Computed values

Formula & System & Method & Remark & l = 0 component of the spin population in the atom's PAW augmentation sphere [electrons] & p-electron spin moment of the atom within its PAW sphere [electrons] & Local d spin magnetization in the PAW sphere [electrons] \\
\hline
low-density non-crystalline InGaZnO4 (mass density 4.75 g/cm³) & Zn atom (neighbours O at 1.79, 1.82 and 2.27 Å; nearest metal Zn at 2.90 Å; 2.9 Å from the defect) at an O vacancy (charge +1; the missing O was bonded to 1 In, 1 Ga and 2 Zn; nearest metals Zn at 2.1 Å, Ga at 2.2 Å, In at 2.4 Å, Zn at 2.9 Å and Zn at 2.9 Å) & HSE06 on r2SCAN geometries & a learned potential made the glass; this form is never the stable one in HSE06 & -0.004 & 0.002 & 0.013 \\